Calculated properties

compound  space group  functional  remark  highest optical phonon frequency at Γ [cm⁻¹]
InGa3Se3S  Pm  PET-OMat-S+D3(BJ) (machine-learned potential)  without LO-TO splitting  302
Au3In3Sn2  Pmm2, orthorhombic  PET-MAD-S 1.6 (machine-learned potential)  without LO-TO splitting  111
Mg5Pt2  C2/c  SevenNet-l3i5 (machine-learned potential)  without LO-TO splitting  289
Zr5Cu2Al  I4/mmm, tetragonal  DFT (PBEsol)  without LO-TO splitting  264
TiSnPtS6  Cm, monoclinic  rVV10  without LO-TO splitting  376
CoTeI  C2/m, monoclinic  LDA+U  without LO-TO splitting  267
InGa2Al2Sb5  Cm, monoclinic  DFT (PBEsol)  without LO-TO splitting  312
NbW5Mo4  P4/mmm, tetragonal  DFT (PBEsol)  without LO-TO splitting  269